* amorphous indium zinc oxide with an atomic In:Zn ratio of 2:1, O atom (neighbours In at 2.08 Å (which has 6 O), In at 2.10 Å (5 O), In at 2.23 Å (3 O); 2.43 Å from the defect) at an O vacancy holding one H (charge -1; as H on metal; the missing O was bonded to 3 In; nearest metals In at 1.5 Å, In at 2.1 Å, In at 2.4 Å, Zn at 2.4 Å and In at 3.6 Å): HSE06 ΔSCF on r2SCAN geometries (remark: not checked against measurements; a learned potential made the glass; it may ionize in a larger cell; metals trap two of the electrons, and in HSE06 such forms are almost never as stable as charge +1; includes a lasting rearrangement of the glass; without the cell's charged background, about 0.2 eV higher per unit of positive charge) E$_B$(O 1s) − ⟨E$_B$(O 1s, defect-free film)⟩ -0.68 eV
* gaseous Sc(OH)3, name: trihydroxoscandium: ωB97X-D3(BJ) distance between the central Sc atom and a coordinating O atom 1.879 Å, angle O-Sc-O 120 °
* reaction of liquid water with GeH(SiH$_3$)$_2$-H (a cluster model of SiGe) that breaks the Ge-H bond, microsolvated by 3 additional waters, in pure water, direct adduct-free channel: LC-ωPBE-D3(BJ)/SMD//B3LYP-D4 (remark: this method missed its lab check) ΔG(separated reactants → reactant complex) at 25 °C 20.6 kJ mol⁻¹, Gibbs free energy of activation for Ge–O bond formation, Ge–H bond cleavage and 4 H transfers at 25 °C relative to the separated reactants 189.1 kJ mol⁻¹, ΔG$_{PC}$ relative to isolated reactants (T = 25 °C) 30.9 kJ mol⁻¹
* amorphous indium zinc oxide with an atomic In:Zn ratio of 1:3, O atom (bonded to 2 In and 1 Zn; to 3 In and 1 Zn without the defect; 3.66 Å from the defect) at interstitial H (charge -1; as a hydroxyl; nearest metals Zn at 2.4 Å, Zn at 2.4 Å, In at 2.5 Å, In at 2.6 Å and Zn at 3.4 Å): HSE06 on r2SCAN geometries (remark: such values missed their lab check; a learned potential made the glass; it may ionize in a larger cell; metals trap two of the electrons, and in HSE06 such forms are almost never as stable as charge +1) NQCC C_Q for ¹⁷O 5.57 MHz
* F-terminated β-Ga$_2$O$_3$(010) (11.6 F/nm²), ligand transfer F* + SiCl4 → Cl* + SiFCl3, which hands Cl to a top Ga atom (originally bonded to 3 F and 2 O), in-plane supercell area: 1.37 nm2: r2SCAN+rVV10 (remark: the surface is metastable, as it has a lower form) transition-state Bader charge of the reacting Ga atom 2.04 e, transition-state Bader charge of the reacting F atom -0.86 e, transition-state Bader charge of the reacting Si atom 3.04 e, transition-state Bader charge of the reacting Cl atom -0.57 e
* Si(100)-(2×1):H with one H bonded to each Si of every dimer, band of the Si-H stretch of SiH bonded to three Si (2 modes per cell) at the reacting site after the step Si-H* + RuCp2 → Si-Ru(C5H5)* + CpH, slab model with a cell area of 1.2 nm²: r2SCAN+rVV10 (remark: not checked against measurements; this method's intensities are noisy on Si and Ge, and weak ones by twofold or more; the product may have lower forms) out-of-plane IR intensity per cell 27 km/mol
* wurtzite GaN with Zn on 16.7% of the cation sites and Si on 16.7% of the cation sites, (0001) film at 0% biaxial strain, one quasi-random Ga32Zn8Si8N48 cell, single domain: DFT (LDA) (remark: not checked against measurements) stress-form piezoelectric constant (e33) 0.79 C/m², stress-form piezoelectric constant (e31) -0.45 C/m², stress-form piezoelectric constant (e15) -0.31 C/m², e$_{31}$,f -0.66 C/m²
* gaseous PH(OH), name: hydrido(hydroxo)phosphorus: r2SCAN-D4//ωB97X-D3(BJ) (remark: not checked against measurements) IE_v 8.66 eV, adiabatic ionization energy 8.54 eV, VEA 0.27 eV, adiabatic electron affinity (AEA) 0.59 eV, vertical detachment energy (VDE) of the anion 0.88 eV
* tetragonal polymorph of HfO$_2$ (P42/nmc) with 12.5% of its cation sites taken by Sc and 12.5% by Ta, stress-free, Hf$_{24}$Sc$_4$Ta$_4$O$_{64}$ SQS supercell, one configuration: hybrid DFT (HSE06) (remark: not checked against measurements; the tetragonal cell is distorted, and is tetragonal only on average) shortest lattice parameter of the pseudocubic cell 5.053 Å, second-longest pseudocubic lattice parameter 5.059 Å, maximum pseudocubic lattice parameter 5.214 Å
* amorphous SiO$_2$ with 4.1 OH per 100 Å² of surface, HfCl4 adsorbed on a full inhibitor layer of trimethoxy(propyl)silane (bound by Si(nPr)(OMe)3 + H* → SiC5H13O2* + CH4O; 2.8 per nm²), 1.45 nm² periodic slab model: HSE06-D3(BJ)//r2SCAN+rVV10 (remark: not checked against measurements; one patch of a glass that a learned potential made; the slab has a lower form) non-dissociative adsorption energy (negative if bound) -0.94 eV
* Mg$_2$Rh$_5$GeB$_2$ [No. 127], geometry optimized at the r²SCAN level: LAK + Boltzmann transport with a constant relaxation time (remark: the same calculation in r2SCAN missed its lab check on Hall coefficients for a constant mean free path) 295 K ordinary Hall coeff. (low field, B along a, − for electrons, + for holes) 10.6 ×10⁻¹⁰ m³/C, ordinary Hall resistivity per unit field ρ$_H$/B at 295 K for weak B along c (negative for electron-like conduction) 7.94 ×10⁻¹⁰ m³/C, direction-averaged ordinary low-field Hall coefficient R$_H$ at 295 K (negative for electrons) 9.73 ×10⁻¹⁰ m³/C
* wurtzite aluminum nitride, defect pair of Be replacing Al and a missing Al atom (Be$_{Al}$–v$_{Al}$), overall spin moment 1 μB when the defect charge is +1, 0 μB when it is 0, metastable arrangement when it is +1: hybrid DFT (HSE06) (remark: the same atoms are lower as another defect; may be a broken-symmetry spin state; the spin is unsure; such values missed their lab check) effective mode energy in charge state +1, one-dimensional +1/0 configuration coordinate 46 meV, Franck–Condon relaxation energy in charge state 0 after a vertical transition from charge state +1 1.01 eV, mean number of phonons emitted (Huang–Rhys factor) on relaxing in charge state 0 from the charge +1 geometry 15, effective mode energy in charge state 0, one-dimensional +1/0 configuration coordinate 63 meV, luminescence band width at 0 K for capture of an electron by the defect with charge +1 0.47 eV
* Sc$_4$Ir$_7$Si$_6$ [No. 229], geometry optimized at the r²SCAN level: LAK + Boltzmann transport with a constant mean free path (remark: the same calculation in r2SCAN missed its lab check; the mean Hall coefficient's sign depends on the scattering that is assumed) normal Hall coefficient at 295 K (low field, negative for n-type conduction) -0.038 ×10⁻¹⁰ m³/C
* NiSi (nickel monosilicide) [No. 62], free-standing [010] NW (diameter 0.6 nm), 8 atoms per unit cell, composition Ni$_4$Si$_4$: DFT (r2SCAN) mean relative bond-length change Δd/d$_0$ on relaxing the ideal bulk-truncated structure -3.4 %, maximum internuclear distance across the wire 5.1 Å
* process PtH(g) + e⁻ → Pt(g) + H⁺(g) + 2e⁻: B2GP-PLYP-D3(BJ)//ωB97X-D3(BJ) (remark: not checked against measurements; a ground state's spin is unsure) thermochemical threshold at 0 K 16.95 eV
* peroxide defect formed by hole self-trapping (charge state +2) in amorphous In-Ga-Zn-O (In:Ga:Zn = 1:2:1), on atoms within a few Å of an O site at the top of the valence band, originally bonded to Ga at 1.92 Å, Zn at 1.92 Å, Zn at 1.95 Å, In at 2.41 Å: DD-PBE0 (remark: a learned potential made the glass; not checked against measurements, and a related check on crystals missed; one site in one model) E$_{CBM}$ - E(2+/0) 1.82 eV, E(2+/0) - E$_{VBM}$ 1.82 eV
* amorphous InGaZnO4 of low density (5.53 g/cm³), Zn atom (neighbours O at 1.99, 2.00, 2.09, 2.11 and 2.11 Å; nearest metal Zn at 3.01 Å; 6.3 Å from the defect) at an O vacancy (charge +1; the missing O was bonded to 3 In and 1 Ga; nearest metals Ga at 2.2 Å, In at 2.3 Å, In at 2.4 Å, In at 2.8 Å and In at 3.0 Å): LAK on r2SCAN geometries (remark: a learned potential made the glass; this form is never the stable one in HSE06) s-projected atomic spin population (PAW sphere) 0.002 electrons, p-orbital spin population in the atom's PAW sphere 0.003 electrons, d-projected spin population within the atomic PAW sphere 0.009 electrons
* clean GaAs(001) β2(2×4), reaction H2S(g) → SH* + H* (dissociative adsorption) at the two atoms of one dimer (bare As and bare As), dimer of the uppermost layer, lateral cell area of 2.55 nm²: rev-vdW-DF2//r2SCAN+rVV10 (remark: not checked against measurements) reaction energy relative to the separated reactants 0.31 eV
* As dangling bond (backed by one Al, one Ga and one In) with added F near the interface of Al2O3 on As-terminated In0.5Ga0.5As(001), in the In$_{0.5}$Ga$_{0.5}$As, 1.1 Å away from interface 1 with Al$_2$O$_3$, top (001) face, arsenic termination: DFT (r2SCAN) (remark: one site in one model; shallow levels aren't counted; a lower structure may be missing; the passivant doesn't stay bonded at the defect; the defect moves or rebonds away from this site) lowest-energy charge state over the entire In$_{0.5}$Ga$_{0.5}$As bandgap 0.00 e
* amorphous HfO2 with 6.7 OH per nm², (cyclopentadienyl)trimethoxohafnium adsorbed on a full inhibitor layer of bis(dimethylamino)dimethylsilane (bound by SiMe2(NMe2)2 + H* → SiC4H12N* + C2H7N; 1.7 per nm²), 1.19 nm² cell: r2SCAN+rVV10 (remark: one patch of a glass that a learned potential made) d$_{min}$(H_mol–H_surf) 2.08 Å, vertical distance of the precursor's Hf above the undisturbed layer's highest heavy atom 0.6 Å, net Bader charge on the adsorbed molecule -0.01 e
* gas-phase reaction SiCpMe3 → SiCpMe2 + Me: a collision-limit estimate on CCSD(T)//PBE0-D3(BJ) (remark: not checked against measurements) upper-limit estimate of log10(k$_∞$ / s⁻¹) at T = 200 °C -23.4, upper-limit estimate of log10(k$_∞$ / s⁻¹) at T = 300 °C -16.1, upper-limit estimate of log10(k$_∞$ / s⁻¹) at T = 400 °C -10.9
* reaction Mo(N(CH3)2)4(g) → Mo(s) + 2 HN(CH3)2(g) + 2 CH3NCH2(g): r2SCAN+rVV10//rev-vdW-DF2 (remark: this method missed its lab check, putting depositions too far uphill) electronic reaction energy ΔE$_r$ 0.97 eV, ΔG$_{rxn}$ (200 °C, each gas at 1 bar) -1.43 eV, ΔG$_{rxn}$ (300 °C, each gas at 1 bar) -1.90 eV, ΔG$_{rxn}$ (400 °C, each gas at 1 bar) -2.36 eV
* clean TiN(100) surface, reaction [CH3O]* + Hf(NMe2)4 → NMe2* + [CH3O]Hf(NMe2)3 (Hf(NMe2)4 = tetrakis(dimethylamido)hafnium) at a full inhibitor layer of trimethoxy(propyl)silane (bound by Si(nPr)(OMe)3 → SiC5H13O2* + CH3O*; 1.7 per nm²), less one molecule per cell,, surface cell area 1.78 nm², p = 10 Pa: transition-state theory on r2SCAN+rVV10 (remark: not checked against measurements; in the adsorbed product the ligand only bridges to the surface; with estimated vibrations) E$_A$ (Arrhenius) for volatile product desorption at 250 °C 1.33 eV, log10 of the attempt frequency for desorption of the volatile product in s⁻¹ at 250 °C 22.6, decadic logarithm of the rate constant for release of the gaseous product from the surface in s⁻¹ at 250 °C 9.8
* amorphous oxide with a metal composition of In:Ga:Zn = 5:1:3, O atom (neighbours In at 2.04 Å (which has 5 O), In at 2.04 Å (5 O), In at 2.13 Å (6 O); 2.35 Å from the defect) at an O vacancy (charge +2; the missing O was bonded to 3 In and 1 Zn; nearest metals In at 2.3 Å, In at 2.7 Å, Zn at 2.7 Å, In at 2.8 Å and In at 3.4 Å): DFT (r2SCAN) (remark: not checked against measurements; a learned potential made the glass; includes a lasting rearrangement of the glass; without the cell's charged background, about 0.2 eV higher per unit of positive charge; with the core hole its sign may differ) O 1s binding energy shift without final-state effects, relative to the O average in the defect-free film -0.49 eV, initial-state chemical shift of the O 1s XPS binding energy from the same atom's defect-free value -0.60 eV